## half-Heusler MgPtSb, (110) facet
r2SCAN results
workfunction: 4.41 eV

## Si1 Tc1 Zr1 [P-62m]
PBEsol results
calculated band gap Eg: 0.00 eV

## SiO2: α-quartz with 2 C and 1 N added, and 2 O removed, in charge state +1, structure 80dac9
Our DFT code (PBEsol) results
energy relative to the initial configuration: -0.02 eV

## GaSb, doped with 10^18.6 cm⁻³ Zn, grown at 700 °C with anion share 1 and 10^−1 bar of hydrogen, annealed at 450 °C
VASP (PBEsol with hybrid band edges) results
remark: in holes, at the solubility limit
log10 of the maximum achievable doping in cm⁻³: 20.49

## NbC-gated HfO2/SiO2 bilayer (2.4 nm/0.7 nm) containing 1 cap-plane Al and 2 second-plane N atoms plus 3 oxygen-plane and 4 contact-plane vacancies
Our DFT code (PBE) results
VT: 0.468 V
log₁₀ Jg: -7.60 A/cm²
channel charge density: 2.95 10¹²/cm²
effective work function (EWF): 4.68 eV
work of separation W_sep: 8.17 J m-2

## cubic Laves phase CuBe2, (111) facet
learned potential, on a structure that it relaxed and DFT didn't results
ΔE_H* (MLFF energy and relaxation, not DFT-relaxed): -0.84 eV
adsorption energy of CH3 predicted by a machine-learned interatomic potential on its own optimized structure, with no DFT optimization: -0.30 eV
adsorption energy difference (H minus CH3) from a machine-learning interatomic potential at its own optimized geometry without DFT reoptimization: -0.54 eV

## Cu1 Pb1 Y1 [F-43m]
r2SCAN results
calculated band gap Eg: 0.00 eV

## Ba1 Na2 O2 [P-3m1]
r2SCAN results
ρ_calc: 4.25 g/cm³
energy relative to the most stable decomposition products: 4 meV per atom
E_coh: 3.89 eV per atom

## InP containing 1×10¹⁴ Cd atoms/cm³ and strained by +0.52%
VASP (r2SCAN) results
remark: the next with an even envelope
energy separation to the next level: 24.4 meV

## In knocked out of InAs at +0.7% strain
PBEsol results
vacancy–interstitial pair formation energy: 3.53 eV

## As1 Ge1 Pb4 Pd4 [Cm]
r2SCAN+rVV10 results
V/N: 21.3 Å³/atom

## RhMg (B2) (Mg richness: 0.8)
VASP (PBEsol) results
proportion of {100} facets: 100 %
mean work function: 3.16 eV
work function spread: 0 meV
average surface stress: -0.143 N/m

## Cl1 Cu2 I1 [P4/nmm]
r2SCAN+D4 results
net spin moment: 0.00 μ_B/atom

## N2 Th1 Zr1 [R-3m]
r2SCAN results
V/N: 14.3 Å³/atom

## LiLaTiO4 [P4/nmm]
r2SCAN+rVV10 results
ρ_calc: 5.03 g/cm³
E_coh: 6.53 eV per atom

## vacancy-ordered double perovskite cesium tellurium iodide
HSE06 results
calculated direct band gap: 2.13 eV